LMBJ run on wolframite-type gallium orthotantalate (space group P2/c), Ag_Ga defect, 1 in every 4 substituted finished: net spin magnetic moment per cell = 2 μB, highest spin magnetic moment among all atomic sites = 0.846 μB
r²SCAN run on KMnF₂Cl₂ (space group C2/m), neutral V_K defect, 24-atom supercell (remark: not the ground state) finished: net spin magnetic moment per cell = 15 μB, highest spin magnetic moment among all atomic sites = 3.253 μB
PBEsol run on Cs₂Pd₂CoS₄ (space group Fmmm), neutral V_Cs defect, 36-atom supercell finished: net spin magnetic moment per cell = 5 μB, highest spin magnetic moment among all atomic sites = 1.137 μB
DD-RSH-CAM run on BaSr₂Hf₃O₉ (space group P4/mmm), Y_Hf defect (site 1 of 2), 1 in every 6 substituted (remark: doubtful) finished: net spin magnetic moment per cell = 0.500 μB, highest spin magnetic moment among all atomic sites = 0.231 μB
r²SCAN run on CsSnSb (space group P3m1), Te_Sb defect, 1 in every 9 substituted (remark: doubtful) finished: net spin magnetic moment per cell = 0.495 μB, highest spin magnetic moment among all atomic sites = 0.042 μB
PBEsol+SOC run on B4PAsSb2 (space group R3m), neutral Sb vacancy (site 2 of 2), 32-atom cell (remark: doubtful: the moment doesn't fit the electron count, so bands are partly filled on this k-mesh) finished: net spin magnetic moment per cell = 0.713 μB, highest spin magnetic moment among all atomic sites = 0.224 μB, maximum absolute site-resolved orbital moment m_orb = 0.000 μB
r2SCAN+rVV10 run on cubic perovskite strontium metasilicate, Ir_Sr defect, 1 in every 8 substituted finished: net spin magnetic moment per cell = 3 μB, highest spin magnetic moment among all atomic sites = 2.475 μB
PBEsol run on Al₂BP₂As (space group P3m1), neutral V_As defect, 54-atom supercell (remark: doubtful: the moment doesn't fit the electron count, so bands are partly filled on this k-mesh) finished: net spin magnetic moment per cell = 0.776 μB, highest spin magnetic moment among all atomic sites = 0.083 μB